{"compound": "amorphous InGaZnO4 of low density (4.75 g/cm³)", "system": "O atom (bonded to 1 Ga and 2 Zn; 3.58 Å from the defect) at an O vacancy holding one H (charge -1; as H on metal; the missing O was bonded to 2 In and 1 Ga; nearest metals Ga at 1.7 Å, In at 2.6 Å, Ga at 3.2 Å, Zn at 3.3 Å and In at 3.5 Å)", "method": "r2SCAN meta-GGA", "remark": "such values missed their lab check; a learned potential made the glass; it may ionize in a larger cell; metals trap two of the electrons, and in HSE06 such forms are almost never as stable as charge +1", "¹⁷O QCC (C_Q) [MHz]": 3.94, "electric-field-gradient (EFG) asymmetry η": 0.27}
{"compound": "amorphous phase of In-Ga-Zn-O with 1:1:2 cation stoichiometry", "system": "O atom (bonded to 1 In and 3 Zn; 3.29 Å from the defect) at interstitial H (charge +1; as a hydroxyl; nearest metals In at 2.5 Å, In at 2.6 Å, Zn at 2.7 Å, In at 2.8 Å and Zn at 2.8 Å)", "method": "LAK on r²SCAN geometries", "remark": "such values missed their lab check; a learned potential made the glass", "¹⁷O QCC (C_Q) [MHz]": 3.83}
{"compound": "amorphous In-Ga-Zn oxide (In:Ga:Zn = 4:2:3)", "system": "O atom (bonded to 1 In and 2 Ga; 2.60 Å from the defect) at an O vacancy holding one H (charge -1; as H on metal; the missing O was bonded to 1 In, 1 Ga and 2 Zn; nearest metals Zn at 1.6 Å, In at 2.0 Å, In at 2.2 Å, Zn at 2.3 Å and Ga at 3.0 Å)", "method": "HSE06 on r²SCAN geometries", "remark": "such values missed their lab check; a learned potential made the glass; it may ionize in a larger cell; metals trap two of the electrons, and in HSE06 such forms are almost never as stable as charge +1", "¹⁷O QCC (C_Q) [MHz]": 5.35}
{"compound": "amorphous phase of In-Ga-Zn-O with 10:1:1 cation stoichiometry", "system": "O atom (bonded to 3 In; 3.07 Å from the defect) at an O vacancy holding one H (charge +1; as H on metal; the missing O was bonded to 3 In; nearest metals In at 2.1 Å, In at 2.2 Å, In at 2.3 Å, In at 3.5 Å and In at 3.8 Å)", "method": "r2SCAN meta-GGA", "remark": "such values missed their lab check; a learned potential made the glass", "¹⁷O QCC (C_Q) [MHz]": 6.31, "electric-field-gradient (EFG) asymmetry η": 0.29}
{"compound": "amorphous In-Ga oxide (In:Ga = 2:1)", "system": "O atom (bonded to 4 In; 3.31 Å from the defect) at an O vacancy (charge +2; the missing O was bonded to 2 In and 1 Ga; nearest metals Ga at 1.8 Å, In at 2.5 Å, In at 2.6 Å, In at 2.9 Å and In at 3.4 Å)", "method": "HSE06 on r²SCAN geometries", "remark": "such values missed their lab check; a learned potential made the glass; includes a lasting rearrangement of the glass", "¹⁷O QCC (C_Q) [MHz]": 2.01}
{"compound": "amorphous In-Ga oxide (In:Ga = 1:1)", "system": "O atom (bonded to 2 In and 1 Ga at 1.82 to 2.16 Å), defect-free, quenched sample 2", "method": "LAK on r²SCAN geometries", "remark": "such values missed their lab check; a learned potential made the glass", "¹⁷O QCC (C_Q) [MHz]": 4.79}
{"compound": "amorphous form of Ga2O3", "system": "O atom (bonded to 3 Ga; 3.53 Å from the defect) at an O vacancy (charge 0; the missing O was bonded to 2 Ga; nearest metals Ga at 1.3 Å, Ga at 1.6 Å, Ga at 3.0 Å, Ga at 3.5 Å and Ga at 3.7 Å)", "method": "r2SCAN meta-GGA", "remark": "such values missed their lab check; a learned potential made the glass; includes a lasting rearrangement of the glass", "¹⁷O QCC (C_Q) [MHz]": 5.37, "electric-field-gradient (EFG) asymmetry η": 0.08}
{"compound": "amorphous In-Ga-Zn oxide (In:Ga:Zn = 5:1:3)", "system": "O atom (bonded to 4 In and 1 Zn; to 3 In and 1 Zn without the defect; 3.00 Å from the defect) at interstitial H (charge -1; as H on metal; nearest metals In at 1.8 Å, Ga at 2.0 Å, Ga at 2.6 Å, Zn at 2.8 Å and In at 3.4 Å)", "method": "r2SCAN meta-GGA", "remark": "such values missed their lab check; a learned potential made the glass; usually not the lowest form at this charge", "¹⁷O QCC (C_Q) [MHz]": 3.25, "electric-field-gradient (EFG) asymmetry η": 0.31}
{"compound": "amorphous phase of In-Ga-Zn-O with 2:2:1 cation stoichiometry", "system": "O atom (bonded to 3 In and 1 Zn at 2.12 to 2.34 Å), defect-free quenched configuration #2", "method": "r²SCAN with semicore states", "remark": "such values missed their lab check; a learned potential made the glass", "¹⁷O QCC (C_Q) [MHz]": -2.62}
{"compound": "amorphous In-Zn oxide (In:Zn = 5:1)", "system": "O atom (bonded to 3 In and 1 Zn at 2.01 to 2.27 Å), defect-free, quenched sample 1", "method": "r²SCAN with semicore states", "remark": "such values missed their lab check; a learned potential made the glass", "¹⁷O QCC (C_Q) [MHz]": -2.53}
{"compound": "amorphous phase of In-Ga-Zn-O with 1:4:1 cation stoichiometry", "system": "O atom (bonded to 1 In and 2 Ga; 2.63 Å from the defect) at an O vacancy holding one H (charge -1; as H on metal; the missing O was bonded to 1 In and 2 Ga; nearest metals Ga at 1.7 Å, In at 1.8 Å, Ga at 2.3 Å, Ga at 3.2 Å and Ga at 3.3 Å)", "method": "HSE06 on r²SCAN geometries", "remark": "such values missed their lab check; a learned potential made the glass; metals trap two of the electrons, and in HSE06 such forms are almost never as stable as charge +1", "¹⁷O QCC (C_Q) [MHz]": 4.67}
{"compound": "amorphous phase of In-Ga-Zn-O with 3:1:1 cation stoichiometry", "system": "O atom (bonded to 4 In; 2.84 Å from the defect) at interstitial H (charge +1; as a hydroxyl; nearest metals In at 2.6 Å, In at 2.6 Å, In at 2.8 Å, In at 2.9 Å and In at 3.1 Å)", "method": "HSE06 on r²SCAN geometries", "remark": "such values missed their lab check; a learned potential made the glass", "¹⁷O QCC (C_Q) [MHz]": 1.90}
{"compound": "amorphous phase of In-Ga-Zn-O with 1:2:1 cation stoichiometry", "system": "O atom (bonded to 1 In, 1 Ga and 1 Zn; 3.70 Å from the defect) at interstitial H (charge -1; as a hydroxyl; nearest metals Ga at 2.5 Å, Ga at 2.6 Å, Ga at 2.6 Å, In at 2.7 Å and Ga at 3.4 Å)", "method": "r2SCAN meta-GGA", "remark": "such values missed their lab check; a learned potential made the glass; metals trap two of the electrons, and in HSE06 such forms are almost never as stable as charge +1; includes a lasting rearrangement of the glass", "¹⁷O QCC (C_Q) [MHz]": 6.46, "electric-field-gradient (EFG) asymmetry η": 0.17}
{"compound": "amorphous form of In2O3", "system": "O atom (bonded to 4 In at 2.12 to 2.47 Å), defect-free quenched configuration #3", "method": "LAK on r²SCAN geometries", "remark": "such values missed their lab check; a learned potential made the glass", "¹⁷O QCC (C_Q) [MHz]": -2.27}
{"compound": "amorphous indium gallium oxide with an atomic In:Ga ratio of 3:1", "system": "O atom (neighbours In at 2.07 Å (which has 4 O), In at 2.15 Å (6 O), In at 2.20 Å (6 O); 2.83 Å from the defect) at an O vacancy (charge 0; the missing O was bonded to 2 In and 1 Ga; nearest metals Ga at 1.6 Å, In at 2.0 Å, In at 2.2 Å, Ga at 3.0 Å and In at 3.5 Å)", "method": "r2SCAN meta-GGA", "remark": "such values missed their lab check; a learned potential made the glass", "¹⁷O QCC (C_Q) [MHz]": 2.65, "electric-field-gradient (EFG) asymmetry η": 0.57}
{"compound": "amorphous phase of In-Ga-Zn-O with 5:1:6 cation stoichiometry", "system": "O atom (bonded to 2 In and 2 Zn at 2.01 to 2.22 Å), defect-free quenched configuration #1", "method": "HSE06 on r²SCAN geometries", "remark": "such values missed their lab check; a learned potential made the glass", "¹⁷O QCC (C_Q) [MHz]": 2.00}
{"compound": "amorphous In-Ga-Zn oxide (In:Ga:Zn = 1:3:2)", "system": "O atom (bonded to 1 In, 1 Ga and 1 Zn at 1.85 to 2.10 Å), defect-free, quenched sample 1", "method": "HSE06 on r²SCAN geometries", "remark": "such values missed their lab check; a learned potential made the glass", "¹⁷O QCC (C_Q) [MHz]": 5.31}
{"compound": "amorphous In-Ga-Zn oxide (In:Ga:Zn = 2:1:1)", "system": "O atom (bonded to 1 In and 3 Zn at 1.98 to 2.12 Å), defect-free, quenched sample 6", "method": "LAK on r²SCAN geometries", "remark": "such values missed their lab check; a learned potential made the glass", "¹⁷O QCC (C_Q) [MHz]": -1.73}
{"compound": "amorphous In-Ga-Zn oxide (In:Ga:Zn = 3:2:1)", "system": "O atom (bonded to 1 In, 1 Ga and 1 Zn; 3.29 Å from the defect) at interstitial H (charge +1; as a hydroxyl; nearest metals Ga at 2.4 Å, Zn at 2.5 Å, Ga at 3.1 Å, In at 3.2 Å and Zn at 3.7 Å)", "method": "LAK on r²SCAN geometries", "remark": "such values missed their lab check; a learned potential made the glass", "¹⁷O QCC (C_Q) [MHz]": 4.75}
{"compound": "amorphous In-Ga-Zn oxide (In:Ga:Zn = 3:1:2)", "system": "O atom (bonded to 1 In, 1 Ga and 2 Zn; 2.72 Å from the defect) at an O vacancy holding one H (charge +1; as H on metal; the missing O was bonded to 2 In, 1 Ga and 1 Zn; nearest metals Zn at 2.0 Å, In at 2.1 Å, Ga at 2.3 Å, In at 2.5 Å and Zn at 3.2 Å)", "method": "HSE06 on r²SCAN geometries", "remark": "such values missed their lab check; a learned potential made the glass", "¹⁷O QCC (C_Q) [MHz]": 3.32}
{"compound": "amorphous phase of In-Ga-Zn-O with 1:3:6 cation stoichiometry", "system": "O atom (bonded to 2 In and 2 Zn; 2.82 Å from the defect) at interstitial H (charge +1; as a hydroxyl; nearest metals Zn at 2.4 Å, Zn at 2.5 Å, Zn at 2.6 Å, Zn at 2.8 Å and Zn at 2.9 Å)", "method": "HSE06 on r²SCAN geometries", "remark": "such values missed their lab check; a learned potential made the glass; includes a lasting rearrangement of the glass", "¹⁷O QCC (C_Q) [MHz]": 2.83}